Q: What does LAK on r²SCAN geometries give for an O atom (bonded to 2 In, 1 Ga and 1 Zn; 2.93 Å from the defect) at an O vacancy holding two H (charge +2; as one H on metal and a hydroxyl; the missing O was bonded to 2 Ga and 1 Zn; nearest metals Ga at 1.9 Å, Ga at 1.9 Å, Zn at 2.6 Å, In at 3.6 Å and Ga at 3.8 Å) in a-InGaZnO4 at a low density of 5.24 g/cm³ (remark: such values missed their lab check; a learned potential made the glass)?
A: The quadrupole coupling C_Q of ¹⁷O is 2.76 MHz.